Computed values

Experimentally, unstrained SrTa2O6 (orthorhombic, Pnma) has a band gap of 4.4 eV. strontium metatantalate [C2/m, monoclinic] (+1.5% (100) biaxial strain) was studied in HSE06, where its computed Eg^dir equals 5.679 eV, its directionally averaged hole effective mass (harmonic mean) equals 1.273 m₀, its elastic strain energy equals 3.786 meV/atom and its mean in-plane stress (negative in compression) equals 2.897 GPa.
HfSe [P6_3/mmc, hexagonal] was studied in PET-OMat-S (machine-learned potential), where its elastic constant C44 equals 128.3 GPa, its Hill-averaged Poisson ratio equals 0.215, its longitudinal acoustic velocity (polycrystalline average) equals 4.799 km s⁻¹, its transverse acoustic velocity vT in polycrystalline form equals 2.890 km s⁻¹ and its elastic Debye temperature θD equals 354.5 K.
Within MACE-MPA-0 (machine-learned potential), Cu4SnO5 [I4/m] is found to have a volume of 11.2 Å^3/atom.
Within PET-OMat-S (machine-learned potential), Ba3Sc2Cr2As2O5 [I4/mmm, tetragonal] is found to have a GH of 39.34 GPa, an isotropic Young's modulus in the Voigt–Reuss–Hill (VRH) scheme of 103.1 GPa, an elastic constant C11 of 137.7 GPa, an elastic constant C12 of 67.81 GPa, an elastic constant C13 of 71.74 GPa and an elastic constant C33 of 119.0 GPa.
VNiGe [P-6m2, hexagonal] (under +4.5% shear between [0001] and [1-100]) was studied in SCAN, where its density of states within about 0.2 eV of the Fermi energy equals 0.998 states/eV per atom and its Fermi velocity averaged over the Fermi surface equals 1.900 10⁵ m/s.
Within mTASK, Cd2Pb3S3Se2 [R-3m] is found to have a computed Eg^dir of 1.971 eV.
Within MACE-MPA-0 (machine-learned potential), Np2Pt2Sn [P4/mbm, tetragonal] is found to have an incompressibility of 108 GPa.
CrCoPt2 [P4/mmm] (+4.5% biaxial strain in the (001) plane) was studied in PBEsol (remark: doubtful), where its lattice strain perpendicular to the (001) planes equals -4.240 %.
TiMoCo6 [P4/mmm, tetragonal] (P4/mmm site ordering, fraction of unlike pairs = 67%) was studied in SevenNet-0 (machine-learned potential), where its volume equals 11.6 Å^3/atom.
CaGdPTe [R3m, rhombohedral] was studied in PBEsol, where its net magnetic moment μ equals 1.75 Bohr magnetons per atom.
ZrCo5Al2 [R-3m] was studied in MACE-MPA-0 (machine-learned potential), where its incompressibility equals 196 GPa.
SrAg4Zn [P-6m2, hexagonal] (+3% (0001) biaxial strain) was studied in optB88-vdW, where its density of states within about 0.2 eV of the Fermi energy equals 0.413 states/eV per atom, its elastic strain energy equals 10.01 meV/atom and its mean in-plane stress (negative in compression) equals 2.337 GPa.
Within r2SCAN, Cu3SbTe4 [C2/m, monoclinic] is found to have a formation enthalpy of 0.00 eV per atom.
Pt2Cu3 [I4/mmm, tetragonal] was studied in r2SCAN, where its volume equals 13.0 Å^3/atom.
VFe4AlSi2 [R3m] (-1.6% uniaxial strain along [0001]) was studied in r2SCAN, where its lattice parameter a equals 3.941 Å, its c equals 37.96 Å, its mass density equals 6.976 g/cm^3, its average nearest-neighbour interatomic distance equals 2.332 Å, its minimum first-shell distance around Fe equals 2.284 Å and its largest Fe–ligand distance in the first coordination shell equals 2.827 Å.
Within PBEsol, Ti6CrSb2 [Amm2] is found to have a volume of 17.2 Å^3/atom.
Within PET-OMAD-S (machine-learned potential), MgCdBeZnS4 [I-4, tetragonal] is found to have a volume of 19.8 Å^3/atom.
LiAgCrO4 [I-4] (on the lattice of LiAgMoO4) was studied in PBEsol, where its average nearest-neighbour interatomic distance equals 1.806 Å and its mean bond length between the Cr site and its 4 nearest neighbours equals 1.662 Å.
Within PBEsol, Mg4ZrTiFe2Rh8 [I4/mmm, tetragonal] is found to have a computed bandgap of 0.00 eV.
Within r2SCAN, HfCoGa2 [Cmcm, orthorhombic] (+1% (100) biaxial strain) is found to have a density of states within about 0.2 eV of the Fermi energy of 0.405 states/eV per atom, an elastic strain energy of 1.971 meV/atom and a mean in-plane stress (negative in compression) of 2.177 GPa.
Ge2H6Zn [P21/c] was studied in r2SCAN (remark: doubtful: it includes the strain energy of another functional's geometry), where its formation enthalpy equals 0.18 eV per atom.
Hf7Mo [I4/mmm] was studied in PBEsol, where its volume equals 20.4 Å^3/atom.
TaRhAu [I4mm] (-3.6% biaxial strain in the (001) plane, other dimensions held) was studied in r2SCAN, where its optical reflectivity at a wavelength of 589 nm equals 45.04 %, its n at 589 nm equals 4.291, its 589 nm extinction coefficient equals 1.798, its n at 193 nm equals 1.546 and its 193 nm extinction coefficient equals 2.511.
Zr2NbB4 [Immm] was studied in LDA, where its computed bandgap equals 0.00 eV.